We ran LDA on cubic CdHe2HfF6 (#225) (remark: without LO-TO splitting) and found that its highest zone-center phonon frequency is 690 cm⁻¹.

We ran PET-OMat-S (machine-learned potential) on In2Ga2AlAs5 (I-4m2) (-0.8% biaxial strain in the (001) plane) (remark: without LO-TO splitting) and found that its highest zone-center phonon frequency is 352 cm⁻¹.

We ran r²SCAN on rhombohedral AlInPSb (#160) (in the InGaPSb lattice) (remark: without LO-TO splitting) and found that its highest zone-center phonon frequency is 427 cm⁻¹.

We ran PBEsol on trigonal Al2ScN3 (#156) (pressure: 8 GPa) (remark: without LO-TO splitting) and found that its highest zone-center phonon frequency is 804 cm⁻¹.

When cubic zinc dioxide (ZnO2) (#205) (-1.5% (001) biaxial strain) is calculated with PBEsol (remark: without LO-TO splitting), the highest zone-center phonon frequency is 877 cm⁻¹.

When monoclinic Na4H4TeSSe2 (#8) is calculated with r²SCAN (remark: without LO-TO splitting), the highest zone-center phonon frequency is 2590 cm⁻¹.

When cubic BiInBa2O6 (#225) is calculated with PBEsol (remark: without LO-TO splitting), the highest zone-center phonon frequency is 688 cm⁻¹.

When trigonal PbCdSSe (#156) is calculated with PET-OMat-S (machine-learned potential) (remark: without LO-TO splitting), the highest zone-center phonon frequency is 262 cm⁻¹.

We ran PBEsol on hexagonal Al3Co (#194) (remark: without LO-TO splitting) and found that its highest zone-center phonon frequency is 401 cm⁻¹.

We ran PBEsol on tetragonal Li6S2Se (#139) (-1.5% (001) biaxial strain) (remark: without LO-TO splitting) and found that its highest zone-center phonon frequency is 485 cm⁻¹.

When orthorhombic PbHf2SiO8 (#35) is calculated with BEEF-vdW (remark: without LO-TO splitting), the highest zone-center phonon frequency is 766 cm⁻¹.

We ran LDA on trigonal SnGaSb (#164) (remark: without LO-TO splitting) and found that its highest zone-center phonon frequency is 250 cm⁻¹.

When orthorhombic WGe5C6 (#21) (in the WSi5C6 lattice) is calculated with r²SCAN (remark: without LO-TO splitting), the highest zone-center phonon frequency is 873 cm⁻¹.

We ran r²SCAN on orthorhombic Pd5ZnTa4 (#65) (remark: without LO-TO splitting) and found that its highest zone-center phonon frequency is 212 cm⁻¹.

When cubic RuTa2Ti (#216) (pressure: 9 GPa) is calculated with PBEsol (remark: without LO-TO splitting), the highest zone-center phonon frequency is 274 cm⁻¹.

We ran PBEsol on monoclinic ZnBa2O3 (#15) (remark: without LO-TO splitting) and found that its highest zone-center phonon frequency is 595 cm⁻¹.